Cr-Ir compound CrIr5 (space group Cmmm, No. 65), (010) surface, film thickness 22.7 Å by hybrid DFT (HSE06) (remark: doubtful: it includes the strain energy of another functional's geometry) → surface energy 3.17 J/m2